DFT results

Within r2SCAN, Mn₂BaGe₂(100) in I4/mmm, tetragonal (film thickness 4.0 Å) is found to have a net magnetic moment μ of 1.50 μB per atom. The (11-20) surface of MnPbTeO6 in P312 (10.2 Å film) was studied in HLE16 (remark: not the ground state), where its net magnetic moment μ equals 0.33 μB per atom. Al₄Co₃(101̄1) in R3̄m, rhombohedral (film thickness 6.8 Å) was studied in PBEsol, where its net magnetic moment μ equals 0.13 μB per atom. Within PBEsol, the (110) surface of Sc2CoGa in Fm-3m (6.8 Å film) (remark: not the ground state) is found to have a net magnetic moment μ of 0.08 μB per atom. Within HSE12, a (100) slab of MnKF₃ (t ≈ 9 Å, outermost F atoms replaced with Br) is found to have a net magnetic moment μ of 1.00 μB per atom. Within revTPSS, Ba3IrO6 in C2/m is found to have a net magnetic moment μ of 0.30 μB per atom. Within HISS, BiNi₂SbO₈ in Imm2, orthorhombic is found to have a net magnetic moment μ of 0.17 μB per atom. Within PBEsol, Ni₅Ir in C2/m, monoclinic is found to have a net magnetic moment μ of 0.50 μB per atom. The (010) surface of MnPt5Ni6 in Cmmm (11.2 Å film) was studied in PBEsol, where its net magnetic moment μ equals 0.70 μB per atom. A sheet of FeNb2S6 in C2/m (2 layers) was studied in SOGGA, where its net magnetic moment μ equals 0.23 μB per atom. NiMnSe₃ in R3̄, rhombohedral was studied in PBEsol+SOC (remark: not the ground state), where its net magnetic moment μ equals 0.42 μB per atom. Fe₂KSe₃ in Cmcm, orthorhombic was studied in HSE06, where its net magnetic moment μ equals 0.83 μB per atom.